5-cation-layer free-standing (111) slab of cubic P-43m HfO₂, at -1.5% biaxial strain, bare, held to its symmetry by PBEsol on r2SCAN+rVV10 geometries (remark: not checked against measurements; keeps its phase only while its symmetry is held) => γ_surf (mean of both faces, relative to the equally strained crystal) 1.0 J m⁻², E_rel (ref. bulk m-phase, P21/c, at zero strain) 448.1 meV per cation, vacuum level of the positively polarized surface relative to the negatively polarized surface -0.07 eV
T-phase (P42/nmc) ZrO₂ (001) film with 6 layers of metal ions and vacuum on both sides, surface cell repeated 1 by 2, nothing adsorbed, indexed using cell edges of 3.6, 3.6 and 5.2 Å by one-shot HSE06 on r2SCAN+rVV10 orbitals and geometries (remark: not checked against measurements) => γ_surf (mean of both faces) 1.3 J m⁻², ΔE vs. bulk monoclinic (P21/c) 437.7 meV per cation, energy of the parent bulk crystal relative to the bulk monoclinic (P21/c) phase 96.6 meV per cation
a free-standing (100) film of 6 cation layers cut from antipolar orthorhombic (Pbca) Hf0.5Zr0.5O2, indexed on a 10.0 × 5.2 × 5.1 Å cell, Hf and Zr in alternate planes, at -1.5% biaxial strain, bare by r2SCAN on r2SCAN+rVV10 geometries (remark: not checked against measurements) => γ_surf (mean of both faces, relative to the equally strained crystal) 2.1 J m⁻², E_rel (ref. bulk m-phase, P21/c, at zero strain) 617.4 meV per cation, parent-crystal energy at the film's strain, referenced to the bulk monoclinic P21/c phase at zero strain 67.8 meV per cation, absolute electrostatic potential energy difference between the vacuum regions on either side of the slab 0.33 eV